Simulation summary

Formula; Space group; Case; Functional; Remark; Result
NiCoZr2; Amm2; -; r2SCAN meta-GGA; -; "shear modulus 32 GPa; Young's modulus 88 GPa"
GaGd3O; Pm-3m; -; r²SCAN+rVV10; -; "largest atomic moment 7.01 μB; magnetisation 0.00 T; size of the spin polarisation at Fermi level 0.00 %; lead of parallel spins over the best other order -25 meV per magnetic atom"
tetragonal TiPbO3; -; (001)-oriented surface; r2SCAN meta-GGA; may be polar; surface energy 2.2 J/m²
Sn16O31S; Cm; spin-unpolarized; r²SCANh; -; density 6.87 g/cm³
pyrite-type CdS2; Pa-3; -; r²SCAN+rVV10; -; volume 21 Å³ per atom
Sc2GeSe; R-3m; (10-14)-oriented surface; r²SCAN+rVV10; -; surface energy 0.9 J/m²
Rh4Hf3Li; P4/mmm; -; r2SCAN meta-GGA; -; volume 16 Å³ per atom
Al5CuSe8; F-43m; -; HSE06 hybrid DFT; -; computed least direct gap 1.67 eV